Compound  Space group  System  Functional  HSE06 exfoliation energy without dispersion correction [meV Å⁻²]
Li2ReBr6  No. 12  scheme: MBD-FI, parts: layers  HSE06 without dispersion (on r²SCAN+rVV10's structures)  -1.9